DFT results

Pd7CuSb2 (I4/mmm) by DFT (r2SCAN) => heat of formation -0.28 eV per atom
monoclinic La4RuZn (C2/c, #15) by DFT (r2SCAN) => heat of formation -0.21 eV per atom